DFT results

Li3La3Bi4 (I-43d)
functional: DFT-HSE06
calculated electronic band gap: 0.58 eV

CsNaS (P4/nmm)
functional: DFT-HSE06
calculated electronic band gap: 3.61 eV

ZrNiB2 (Pnma)
functional: DFT-r2SCAN
atomic volume: 10.4 A^3/atom

Ca3MgN (P2_1/m), element: F
functional: DFT-r2SCAN
magnitude of the volume change per added F atom: 6.9 Å3

MgMn4ZnAs4 (I-42m)
functional: r2SCAN+rVV10
density: 4.91 g/cm^3
cohesive energy (E_coh): 3.38 eV per atom

AgBiCr2O6 (R3)
functional: DFT-r2SCAN
net magnetization: 0.40 μ_B/atom

NaCuZrS3 (Cmcm)
functional: r2SCAN+rVV10
net magnetization: 0.00 μ_B/atom

Fe3CrO6 (Cmc2_1)
functional: r2SCAN+U
atomic volume: 10.6 A^3/atom